DFT results

compound & theory & remark & result \\
\hline
InAs0.3125P0.6875/InAs0.5P0.5 on GaAs0.25Sb0.75(001) & HSE06 + spin-orbit coupling & - & conduction band step from InAs$_{0.3125}$P$_{0.6875}$ to InAs$_{0.5}$P$_{0.5}$ -0.080 eV; valence band step from InAs$_{0.5}$P$_{0.5}$ to InAs$_{0.3125}$P$_{0.6875}$ -0.056 eV; theoretical band gap of InAs$_{0.3125}$P$_{0.6875}$ 0.937 eV; theoretical band gap of InAs$_{0.5}$P$_{0.5}$ 0.801 eV \\
InP/In$_{0.9375}$Al$_{0.0625}$As$_{0.125}$P$_{0.875}$ heterojunction, (001) orientation, at the in-plane lattice constant of InP & HSE06 + spin-orbit coupling & - & conduction band step from InP to In$_{0.9375}$Al$_{0.0625}$As$_{0.125}$P$_{0.875}$ 0.026 eV; valence band step from In$_{0.9375}$Al$_{0.0625}$As$_{0.125}$P$_{0.875}$ to InP -0.049 eV; theoretical band gap of InP 1.384 eV; theoretical band gap of In$_{0.9375}$Al$_{0.0625}$As$_{0.125}$P$_{0.875}$ 1.362 eV \\
PbZr$_{0.25}$Ti$_{0.75}$O$_{3}$/K$_{0.5}$Na$_{0.5}$TaO$_{3}$ heterojunction, (001) orientation, at the in-plane lattice constant of SrTiO$_{3}$ & a dielectric-dependent hybrid + spin-orbit coupling & this method failed a lab check: barrier for electrons & conduction band step from PbZr$_{0.25}$Ti$_{0.75}$O$_{3}$ to K$_{0.5}$Na$_{0.5}$TaO$_{3}$ 0.264 eV \\
MgSe/ZnSTe (Te fraction 0.8125) heterojunction, (001) orientation, at the in-plane lattice constant of InP & HSE06 + spin-orbit coupling & - & conduction band step from MgSe to ZnS$_{0.1875}$Te$_{0.8125}$ 0.060 eV; valence band step from ZnS$_{0.1875}$Te$_{0.8125}$ to MgSe -1.715 eV; theoretical band gap of MgSe 3.524 eV; theoretical band gap of ZnS$_{0.1875}$Te$_{0.8125}$ 1.869 eV \\
SiGe (Ge fraction 0.6875)/Si heterojunction, (001) orientation, at the in-plane lattice constant of Si$_{0.5}$Ge$_{0.5}$ & HSE06 + spin-orbit coupling & - & conduction band step from Si$_{0.3125}$Ge$_{0.6875}$ to Si -0.557 eV; valence band step from Si to Si$_{0.3125}$Ge$_{0.6875}$ 0.458 eV; theoretical band gap of Si$_{0.3125}$Ge$_{0.6875}$ 0.892 eV; theoretical band gap of Si 0.793 eV \\
AlGaAs (Al fraction 0.9375)/InGaP (In fraction 0.5625) heterojunction, (001) orientation, at the in-plane lattice constant of GaAs & HSE06 + spin-orbit coupling & - & conduction band step from Al$_{0.9375}$Ga$_{0.0625}$As to In$_{0.5625}$Ga$_{0.4375}$P -0.057 eV; valence band step from In$_{0.5625}$Ga$_{0.4375}$P to Al$_{0.9375}$Ga$_{0.0625}$As -0.076 eV; theoretical band gap of Al$_{0.9375}$Ga$_{0.0625}$As 1.968 eV; theoretical band gap of In$_{0.5625}$Ga$_{0.4375}$P 1.835 eV \\
KTa0.75Nb0.25O3/NaNbO3 on KTa0.75Nb0.25O3(001) & a dielectric-dependent hybrid + spin-orbit coupling & this method failed a lab check: barrier for electrons & conduction band step from KTa$_{0.75}$Nb$_{0.25}$O$_{3}$ to NaNbO$_{3}$ -0.115 eV \\
SiSn (Sn fraction 0.03125)/SiGe (Ge fraction 0.21875) heterojunction, (001) orientation, at the in-plane lattice constant of Si$_{0.75}$Ge$_{0.25}$ & HSE06 + spin-orbit coupling & - & conduction band step from Si$_{0.96875}$Sn$_{0.03125}$ to Si$_{0.78125}$Ge$_{0.21875}$ 0.111 eV; valence band step from Si$_{0.78125}$Ge$_{0.21875}$ to Si$_{0.96875}$Sn$_{0.03125}$ -0.070 eV; theoretical band gap of Si$_{0.96875}$Sn$_{0.03125}$ 0.982 eV; theoretical band gap of Si$_{0.78125}$Ge$_{0.21875}$ 1.023 eV \\
GaSb/In$_{0.375}$Al$_{0.625}$As$_{0.4375}$Sb$_{0.5625}$ heterojunction, (001) orientation, at the in-plane lattice constant of InAs & HSE06 + spin-orbit coupling & - & conduction band step from GaSb to In$_{0.375}$Al$_{0.625}$As$_{0.4375}$Sb$_{0.5625}$ 0.102 eV; valence band step from In$_{0.375}$Al$_{0.625}$As$_{0.4375}$Sb$_{0.5625}$ to GaSb 0.523 eV; theoretical band gap of GaSb 0.610 eV; theoretical band gap of In$_{0.375}$Al$_{0.625}$As$_{0.4375}$Sb$_{0.5625}$ 1.235 eV \\
LaScO$_{3}$/KTaO$_{3}$ heterojunction, (001) orientation, at the in-plane lattice constant of La$_{0.5}$Bi$_{0.5}$ScO$_{3}$ & a dielectric-dependent hybrid + spin-orbit coupling & this method failed a lab check: barrier for electrons & conduction band step from LaScO$_{3}$ to KTaO$_{3}$ -2.484 eV \\
InGaAs (In fraction 0.9375)/GaSb heterojunction, (001) orientation, at the in-plane lattice constant of GaSb & HSE06 + spin-orbit coupling & - & conduction band step from In$_{0.9375}$Ga$_{0.0625}$As to GaSb 0.885 eV; valence band step from GaSb to In$_{0.9375}$Ga$_{0.0625}$As -0.537 eV; theoretical band gap of In$_{0.9375}$Ga$_{0.0625}$As 0.241 eV; theoretical band gap of GaSb 0.589 eV \\
InAsSb (Sb fraction 0.0625)/GaAsSb (Sb fraction 0.9375) heterojunction, (110) orientation, at the in-plane lattice constant of GaSb & HSE06 + spin-orbit coupling & - & conduction band step from InAs$_{0.9375}$Sb$_{0.0625}$ to GaAs$_{0.0625}$Sb$_{0.9375}$ 0.781 eV; valence band step from GaAs$_{0.0625}$Sb$_{0.9375}$ to InAs$_{0.9375}$Sb$_{0.0625}$ -0.509 eV; theoretical band gap of InAs$_{0.9375}$Sb$_{0.0625}$ 0.209 eV; theoretical band gap of GaAs$_{0.0625}$Sb$_{0.9375}$ 0.481 eV \\